DFT results

compound	symmetry	theory	remark	enthalpy of formation [eV per atom]
BaSr2Te3	P-3m1	PBEsol+D3(BJ)	doubtful: it includes the strain energy of another functional's geometry	-1.74